Q: What does optB88-vdW give for Ca3Al3Sn2VO14 (No. 150)?
A: The calculated band gap is 1.84 eV.

Q: What does sX-LDA give for HfNi2Si2 (No. 139) (+1% uniaxial strain along [110])?
A: The calculated band gap is 0.00 eV.

Q: What does r²SCAN+D3(BJ) give for C7H7IN2O (No. 2) (remark: doubtful)?
A: The mean electron mass is 2.84 m_e.

Q: What does OFR2 give for Cr2Co (No. 227) (on the lattice of Cr2Ru)?
A: The density of states within about 0.2 eV of the Fermi level is 0.988 states/eV per atom, the spin polarisation near the Fermi level is 2.40 % and the largest spin moment on one atom is 0.959 μB.

Q: What does r²SCAN give for Nb2WCo4Ag (No. 47) (+3% uniaxial strain along [100])?
A: The volume is 13.5 Å³/atom.

Task: estimate the r²SCAN result for Pt3IrGe4 (No. 12).
Answer: mean distance from the Pt site to its first shell of neighbours 2.878 Å

Task: estimate the LDA result for YCoGa5 (P4/mmm).
Answer: energy of formation -0.54 eV/atom

Task: estimate the GGA-PBEsol result for TiTa4Fe5 (No. 123) (-2.4% biaxial strain in the (001) plane).
Answer: lattice constant a 2.933 Å, lattice constant c 15.47 Å, density 13.12 g/cm³, mean distance to the nearest neighbour 2.580 Å, shortest distance from Fe to its first shell of neighbours 2.537 Å and longest distance from Fe to its first shell of neighbours 3.130 Å

Task: estimate the GGA-PBEsol result for alpha-La2WO6 (-0.75% biaxial strain in the (001) plane).
Answer: mean electron mass 1.40 m_e

Q: What does PBEsol+D3(BJ)-ATM give for SrGeBr6 (Fm-3m) (remark: without LO-TO splitting)?
A: The top optical phonon is 213 cm-1.

Task: estimate the vdW-DF-C09 result for H2MnO2 (No. 12) (-3% biaxial strain in the (001) plane).
Answer: net moment 0.00 μB/atom

Task: estimate the r²SCAN result for Pb2SrCaS4 (P2/m).
Answer: calculated band gap 2.11 eV

Task: estimate the PET-OMat-S (machine-learned potential) result for SrPtS2O (No. 63).
Answer: volume 20.1 Å³/atom

Task: estimate the rev-vdW-DF2 result for VInSbF6 (No. 143) (spins 120° spiral).
Answer: mean distance to the nearest neighbour 2.120 Å

Q: What does GGA-PBEsol give for RhCoNi2Cu2 (No. 8)?
A: The mean distance from the Cu site to its 12 nearest neighbours is 2.532 Å.

Q: What does GGA-PBEsol give for β-WO3 (No. 60) (-3% biaxial strain in the (001) plane, other dimensions held)?
A: The energy relative to the unstrained cell is 9.723 meV/atom and the mean in-plane stress, positive in tension is -3.338 GPa.

Q: What does BEEF-vdW give for Hf2CoPd9 (No. 123)?
A: The energy of formation is -0.54 eV/atom.

Task: estimate the MACE-MPA-0 (machine-learned potential) result for TiCoAl2 (P4/mmm).
Answer: bulk modulus 149 GPa

Task: estimate the r²SCAN+rVV10 result for Cs2PdHg2Cl8 (No. 12).
Answer: mean distance from the Cs site to its 10 nearest neighbours 3.531 Å

Q: What does PBEsol+DMFT give for Y8Pd (No. 189) (-2.4% biaxial strain in the (0001) plane)?
A: The largest lasting moment of a d shell in the paramagnet is 0.016 μB, the largest instantaneous moment of a d shell is 0.753 μB and the mass enhancement of the quasiparticles is 1.000.

Q: What does N12 give for Pb3Mg2S5 (No. 12) (on the lattice of Pb3Cd2S5)?
A: The hole mass (harmonic mean over directions) is 0.313 m_e.

Q: What does PBEsol+DMFT give for GdNi2P2 (No. 139) (-0.8% uniaxial strain along [100])?
A: The largest lasting moment of a d shell in the paramagnet is 0.042 μB, the largest instantaneous moment of a d shell is 0.967 μB and the mass enhancement of the quasiparticles is 1.144.

Task: estimate the GGA-PBEsol result for Cd4MgHgSe4Te2 (Pmm2) (at 3 GPa).
Answer: calculated smallest direct gap 0.393 eV

Q: What does PET-OMat-S (machine-learned potential) give for InGa5P3Sb3 (No. 156)?
A: The lowest optical phonon at the zone centre (negative if imaginary) is 27.39 cm⁻¹.